We ran r²SCAN on Hf2Ni3Ag (P4mm) and found that its free-carrier plasma frequency is 4.05 eV, its RMS Fermi velocity is 4.94 ×10⁵ m/s, its product of resistivity and mean free path is 15.4 ×10⁻¹⁶ Ω m², its minimum plasma frequency is 3.17 eV, its largest principal value of ω_p is 4.42 eV and its product of bulk resistivity and mean free path (ρ_0λ) along the optimal axis is 13.0 ×10⁻¹⁶ Ω m².
When orthorhombic As3NbOSr3 (Pnma, no. 62) is calculated with r2SCAN+rVV10, the cell volume per atom is 27.6 Å³/atom.